cyclo-C(CH2CH3)CH2CH2CHCH_ads at the Al/Ni-terminated NiAl(110) surface; rev-vdW-DF2 (remark: this method missed its lab check); formation energy ΔE_f with respect to gaseous CH4 and H2: 6.02 eV
F_i in a-In-Ga-Zn-O (In:Ga:Zn = 2:1:3), site average, E_F at the conduction-band edge, referenced to ½F2; HISS (remark: a learned potential made the glass; not checked against measurements); E_form, charge state -1: -3.59 eV
RhH(CO)3 adsorbate on Rh(111); RPBE//rev-vdW-DF2 (remark: the same calculation in rev-vdW-DF2 missed its lab check); E_f (vs. Rh(s), CH4(g), H2O(g), H2(g)): 4.46 eV
N on O's site in amorphous InGaZnO4 (cooled at 270 K/ps), at an O site originally bonded to Ga at 1.88 Å, In at 2.08 Å, Zn at 2.28 Å, In at 2.36 Å, Fermi level at the conduction band minimum, against ½N2 and ½O2; DD-PBE0 (remark: a learned potential made the glass; not checked against measurements, and a related check on crystals missed; one site in one model; includes a lasting rearrangement of the glass); E_form, charge state +1: 6.38 eV